Computed values

MgZn7O8 (space group Cm) by r2SCAN meta-GGA -> calculated Eg 1.5 eV
hafnium tungstate (space group C2/m) by HSE06 hybrid DFT -> calculated Eg 4.9 eV
SrMg5Al2 intermetallic (space group Immm), (103) surface plane by r2SCAN meta-GGA -> surface energy γ 0.7 J m⁻²
platinum digermanide (space group Pnnm), (001) surface plane by DFT (PBEsol) -> vacuum work function 4.7 eV
SrRh2O4 (strontium rhodium oxide) (space group Pmmn), (010) surface plane by r2SCAN meta-GGA -> surface energy γ 1.2 J m⁻²
TlAgSe (thallium silver selenide) (space group Pnma) by r2SCAN+rVV10 -> calculated Eg (direct) 0.88 eV
Y6N (space group R-3) by r2SCAN meta-GGA -> net spin moment 0.0 μ_B/atom
rock-salt scandium nitride (space group Fm-3m) by r2SCAN meta-GGA -> shear modulus G 169 GPa, Young's modulus E 401 GPa
CrB-type niobium monoboride, (111) surface plane by r2SCAN meta-GGA (remark: on (111), with the saddle 0.31 eV below the gas) -> kinetic barrier to dissociative adsorption of NH3 gas with the r2SCAN meta-GGA 0.00 eV
Mg3ZnTe4 (space group P-43m), Si on Te's site by r2SCAN+rVV10, against HSE06's band edges -> position of the defect's donor level below E_CBM 2.15 eV, acceptor CTL w.r.t. VBM 1.43 eV, deepest defect level measured from the nearest band edge 1.39 eV
Mn2Fe4GeSi (space group R-3m) by r2SCAN meta-GGA -> cell volume per atom 12 A^3/atom
Pb3ZrTi2O9 (space group Pmm2), Sb on Ti's site by the study of a defect (r2SCAN, along one configuration coordinate) -> FWHM of the defect emission band at room temperature 0.67 eV, total Huang-Rhys (HR) factor of the defect centre 16.5